{"compound": "aqueous [As(C4H4O6)(OH)]", "system": "trigonal pyramidal, singlet, ligand bound by 1 alcohol O and 1 carboxyl O, protonated at alcohol O and carboxyl O; ligand, in any protonation state: L-tartrate", "method": "ωB97M-V/SMD//B3LYP-D4 with no outer waters", "Wiberg bond order from As to the ligand's alcohol O": 0.76, "As–ligand Wiberg bond order (carboxyl O donor)": 0.62, "WBI of the As–O(hydroxide) bond": 0.89}